crystal & space group & system & theory & remark & γ$_{surf}$ [J/m2] \\
\hline
CuMgZnAlS4 & I-4 & (101) surface & r²SCAN & may be polar & 0.89 \\
ordered CuAlSe$_{0.5}$S$_{1.5}$(101) slab & No. 5 & - & r²SCAN & - & 0.65 \\